DFT results

* As$_3$TeSe$_2$ (space group #164): r²SCAN+D4 shear modulus 23 GPa, Young's modulus 58 GPa
* CaMgCu$_4$ (space group #216): r²SCAN shear modulus 33 GPa, Young's modulus 89 GPa
* ZnNiW$_2$O$_8$ (space group #13): r²SCAN+U shear modulus 65 GPa, Young's modulus 173 GPa
* N2S3O5 (space group P21/c): r²SCAN+rVV10 shear modulus 9 GPa, Young's modulus 22 GPa
* Ag2MgGeSe4 (space group I-4): r²SCAN+rVV10 shear modulus 12 GPa, Young's modulus 34 GPa
* Zr$_5$N$_6$ (space group #12): r²SCAN+rVV10 shear modulus 149 GPa, Young's modulus 367 GPa
* Sn5S7 (space group C2/m): r²SCAN+rVV10 shear modulus 22 GPa, Young's modulus 56 GPa
* NiCdBi (space group F-43m): r²SCAN shear modulus 33 GPa, Young's modulus 87 GPa